crystal & system & theory & remark & result \\
\hline
bare NiAl(110) & In atom (bonded to 3 Cl, and to Ni of the surface) of intact adsorbed InCl3, coverage 1.08 per nm² & r2SCAN ΔSCF on r2SCAN+rVV10 geometries & not checked against measurements & core-level In 3d5/2 binding-energy shift (relative to In bonded to 3 Cl in gaseous InCl3, after adding the adsorbate-free surface's work function) -4.00 eV; initial-state part of the In 3d5/2 shift (relative to In bonded to 3 Cl in gaseous InCl3, after adding the adsorbate-free surface's work function) -1.16 eV; final-state (screening) part of the In 3d5/2 shift (relative to In bonded to 3 Cl in gaseous InCl3, after adding the adsorbate-free surface's work function) -2.84 eV \\
SiCl$_{3}$N(CH$_{3}$)$_{2}$* dissociation to SiCl$_{2}$N(CH$_{3}$)$_{2}$* + Cl* over the hexagonal MoSi$_{2}$(10$\bar{1}$1) surface with Si termination & - & RPBE//rev-vdW-DF2 & the saddle is mainly another motion than the bond's breaking; the reactant is unbound in this method, so this means little & activation barrier from the adsorbed reactant 1.24 eV \\